Calculated properties

the reaction cyclo[CCHCH(O)CHCH]* + O* → cyclo[CCCH(O)CHCH]* + OH* on Ru(10-11) by RPBE//rev-vdW-DF2 (remark: the barrier may be too low, as DFT didn't follow the whole path) -> activation barrier from the separately adsorbed reactants 1.77 eV
*CH$_3$C(CH$_2$)CH$_2$ + *O → *CH$_3$C(CH)CH$_2$ + *OH on Mo(110) by RPBE//rev-vdW-DF2 -> activation barrier from the separately adsorbed reactants 1.41 eV